Q: What does r²SCAN give for Nb2Se in C2/m?
A: The formation enthalpy is -0.60 eV per atom.

Q: What does r²SCAN give for Pb₂Sc₉N₆S₂ in P-3m1?
A: The formation enthalpy is -1.83 eV per atom.

Q: What does r2SCAN+rVV10 give for NH₄InSeS in I2₁2₁2₁?
A: The formation enthalpy is -0.49 eV per atom.

Task: estimate the r2SCAN+U result for Ni₃GeV₄O₁₆ in C2/m.
Answer: formation enthalpy -1.87 eV per atom

Q: What does r2SCAN+rVV10 give for Rb3TeF in Pm-3m?
A: The formation enthalpy is -1.94 eV per atom.

Task: estimate the r²SCAN result for Y₅ON₄ in I4/m.
Answer: formation enthalpy -2.25 eV per atom

Q: What does r²SCAN give for SrInGe₄N₇ in P6₃mc?
A: The formation enthalpy is -0.35 eV per atom.

Q: What does HSE give for MgAl₂O₄ in Cmm2?
A: The formation enthalpy is -3.08 eV per atom.
When MgAl2O4 (spinel, Fd-3m) is measured, the formation enthalpy is -549.5 kcal/mol (298.15 K, activity-corrected Al-Mg melt equilibrium).

Q: What does r2SCANh give for Cs2Au in P42/mnm?
A: The formation enthalpy is -0.21 eV per atom.

Task: estimate the LDA result for Pd₃Te₂ in R32.
Answer: formation enthalpy -0.39 eV per atom

Q: What does GGA-PBEsol give for Sc15VRu8OsPt7 in R3m?
A: The formation enthalpy is -0.84 eV per atom.

Task: estimate the GGA-PBEsol result for Sc₂S₃ in P-1.
Answer: formation enthalpy -1.95 eV per atom
Experiment gives Sc2S3 (Fddd) a formation enthalpy of -1171.5 kJ/mol (298 K).